Simulation summary

KSrPuF₆ (potassium strontium plutonium fluoride) (space group #163) by r2SCAN meta-GGA -> shortest Pu–F distance 2.30 Å, shortest Sr–F distance 2.43 Å, shortest K–F distance 2.68 Å
Y₇CoI₁₂ (yttrium cobalt iodide) (space group #148) by r2SCAN+rVV10 and r2SCAN -> vibrational frequency with the highest IR intensity 257 cm^-1, integrated molar absorption coefficient of the strongest IR band 930 km/mol, total IR intensity 3162 km/mol, maximum polar LO phonon wavenumber 269 cm^-1